DFT results

Within r2SCAN, with independent particles, CoBe2 (Cmcm) is found to have a k (film, λ = 193 nm) of 1.65, a 193 nm refractive index (RI) of the film of 1.54 and a thickness needed to block 193 nm light to OD 3 of 66 nm. MgMn2Si2 (I4/mmm) was studied in r2SCAN, with independent particles, where its k (film, λ = 193 nm) equals 2.01 and its 193 nm refractive index (RI) of the film equals 1.65. Within r2SCAN, with independent particles, Pt (Fm-3m) is found to have a k (film, λ = 193 nm) of 1.14, a 193 nm refractive index (RI) of the film of 1.39 and a thickness needed to block 193 nm light to OD 3 of 96 nm. ZnNiAs2O7 (P21/c) was studied in r2SCAN+U with the gap of HSE06, with independent particles, where its k (film, λ = 193 nm) equals 0.40 and its 193 nm refractive index (RI) of the film equals 2.16.